Calculated properties

crystal & space group & system & theory & result \\
\hline
LuNpO3 & Pnma, #62 & 237Np Mössbauer resonance & DFT-r2SCAN & isomer shift against NpAl2 (Np) 27 mm/s \\
Cs3Sb2I6Br3 & P-3m1, #164 & - & r2SCAN+rVV10 & nearest neighbours (Sb–I) 2.87 Å; nearest neighbours (Sb–Br) 2.96 Å; nearest neighbours (Cs–Br) 3.95 Å; nearest neighbours (Cs–I) 4.09 Å \\
LaScCu2Ge2 & P-3m1, #164 & - & DFT-r2SCAN & permittivity at 633 nm (ε1) 6.4; permittivity at 633 nm (ε2) 15 \\
Ti6NiGa2 & P-62m & - & DFT-r2SCAN & shear modulus 73.1 GPa; Young's modulus 184 GPa; Poisson ratio 0.26; density 5.60 g/cm³; hydrostatic bulk modulus 128 GPa; universal anisotropy index 0.04 \\
La2Al17 & R-3m, #166 & - & DFT-r2SCAN & elastic constant (C11) 124 GPa; elastic constant (C12) 59.9 GPa; elastic constant (C13) 55.5 GPa; elastic constant (C33) 139 GPa; elastic constant (C44) 26.5 GPa; elastic constant (C14) 0.9 GPa \\
ZrW2 & Fd-3m & - & DFT-r2SCAN & unscreened plasma energy of free electrons 4.57 eV; lowest plasmon 10.54 eV; sunlight absorbed by an opaque piece 41 %; daylight through a 10 nm film 12 %; mean interband ε2 from 800 to 2500 nm 28 \\
C6H10S & C2/c, #15 & - & DFT-r2SCAN & r2SCAN gap without the coupling 3.77 eV \\
TiBr2 & P6_3mc, #186 & - & r2SCAN+U+rVV10 & largest spin moment within a sphere 1.61 μB; best other order less best altermagnet -17 meV per magnetic atom \\